Simulation summary

crystal, symmetry, case, theory, average transverse strain [%]
SnSiGe2, P3m1, +3.6% [1-100] uniaxial strain, PBE, -0.753
NiAs-type CuSn, -, +1% [0001] uniaxial strain, r2SCAN, -0.229
HgS (mercury sulfide), P6_3mc, -1% [11-20] uniaxial strain, PBEsol, 0.351
Al2PAs, R3m, -1.5% [1-100] uniaxial strain, PBEsol, 0.399
CsP4F13, I-4, -1.5% [001] uniaxial strain, PBE, 0.569
PbMgO2, P4/nmm, +1.6% [001] uniaxial strain, PBEsol, -0.059
NiPtFe6, P4/mmm, +0.75% [110] uniaxial strain, PBEsol, -0.317
Ni3TeP3Cl3, R3, -1.6% [0001] uniaxial strain, PBE+D3(BJ), 0.404
SnSb2Te4, I-4m2, -1% [001] uniaxial strain, PBEsol, 0.045
Al8BC5, R-3m, +1.6% [0001] uniaxial strain, PBEsol, -0.262
Cr4MgS8, R3m, +3% [11-20] uniaxial strain, PBE, -0.866
tetragonal lithium metaborate, -, -1% [001] uniaxial strain, PBEsol, 0.349
GaMg6LiO8, P4/mmm, -2% [110] uniaxial strain, PBE, 0.372
GaInSb2, P3m1, -2.4% [11-20] uniaxial strain, PBEsol, 0.614
AlGa2InSe6, R3, -3% [0001] uniaxial strain, PBEsol, 0.791
FeNi3, R-3m, -1.2% [0001] uniaxial strain, PBEsol, 0.266
GaCuSSe, P3m1, +1.5% [0001] uniaxial strain, PBEsol, -0.460
Cd5S2Se2Te, I-4m2, -3% [001] uniaxial strain, PBEsol, 1.239
LaPt2Si, R-3m, +2% uniaxial strain along [11-20], PBEsol, -0.701
In3NiPd, P3m1, +0.75% [11-20] uniaxial strain, PBEsol, -0.236
CdPO3, R3, +2.4% uniaxial strain along [0001], PBEsol, -0.407
ZrNbO4, P4/mmm, +1.2% [110] uniaxial strain, PBEsol, -0.287
NiCoSi4, R-3m, -0.75% [0001] uniaxial strain, PBEsol, 0.182
delafossite CoPdO2, R-3m, -1.5% [11-20] uniaxial strain, PBEsol, 0.377